Crystal; Space group; Theory; Formation enthalpy [eV/atom]; observed
InCu4Mg; F-43m, #216; r2SCAN meta-GGA; -0.12; -
CuBa2O2Cl; R-3m, #166; HSE06 hybrid DFT; -2.24; -
CrSi2-type Sn2Hf; -; r2SCAN meta-GGA; -0.26; -
cinnabar-type HgSe; -; r2SCAN+rVV10; -0.25; HgSe (F-43m): formation enthalpy -10.4 kcal/mol (298 K)
Ti3PN; Cmcm, #63; r2SCAN meta-GGA; -1.55; -
C-type Y2O3; -; r2SCANh; -3.89; formation enthalpy -1905.3 kJ/mol (298 K)
Ta2ThO7; C2/m, #12; r2SCAN meta-GGA; -3.44; -
Ga2BaSiSe6; P1, #1; r2SCANh; -1.09; -
Ba6Rh2Ag; P-31m; r2SCAN meta-GGA; -0.21; -
NH4CdCl3-type SnRbI3; -; HSE06+D3; -1.02; -
RhPt3; I4/mmm; OFR2; -0.02; -
LiNaS; P4/nmm, #129; HSE06+D3; -1.46; -
HfMnGe; Pnma; r2SCAN meta-GGA; -0.62; -
Mo3Mn3B4; Amm2; r2SCAN meta-GGA; -0.44; -
Ac4Ir2Cl; R-3m; r2SCAN+D4; -1.10; -
Tm; R-3m; rev-vdW-DF2; 0.00; -